We ran HSE06 on zinc-blende cobalt mononitride (-1.5% uniaxial strain along [110]) and found that its calculated bandgap is 0.00 eV.